LDA gives MgHgSn2As4 (I-4) a ΔH_mix relative to HgSnAs2 (I-42d) and MgSnAs2 (I-42d) of 1.657 meV per atom.
BEEF-vdW gives Ti3Nb2Pd (P4/mmm) a DOS within ~0.2 eV of EF of 1.357 states/eV per atom.
SevenNet-l3i5 (machine-learned potential) predicts that Al2AgAu2Sr (No. 164) has a frequency of the lowest Γ-point optical mode (negative values denote imaginary frequencies) of 50.18 cm⁻¹.
LDA gives PbSTe (P63mc) (on the lattice of SnSTe) a calculated energy band gap of 0.00 eV.